Computed values

When YPd4Sn6 in I-42m is calculated with r2SCAN meta-GGA, the Pd–Sn nearest-neighbor distance is 2.63 angstrom and the Y–Pd nearest-neighbor distance is 3.13 angstrom.
When tetragonal Ba2InAl4Ge3 in P-4m2, no. 115 is calculated with r2SCAN meta-GGA, the bare Drude plasma energy is 4.78 eV, the minimum Drude plasma frequency over polarization directions is 1.31 eV, the lowest bulk plasmon energy is 12.31 eV, the fraction of incident sunlight absorbed by an opaque specimen is 39 %, the luminous transmittance T_lum for a 10 nm thin film is 19 % and the width of the hyperbolic frequency range is 0.16 eV.
We ran r2SCAN+rVV10 on monoclinic Sr2RhIr in Cm, no. 8 and found that its (ρλ)_max (worst transport axis) is 139 ×10⁻¹⁶ Ω m².
When cubic VMnRuZn in F-43m, no. 216 is calculated with r2SCAN meta-GGA, the average QTAIM atomic volume of V is 10.4 Å³, the average QTAIM atomic volume of Mn is 12.4 Å³, the average QTAIM atomic volume of Ru is 18.5 Å³ and the average QTAIM atomic volume of Zn is 12.1 Å³.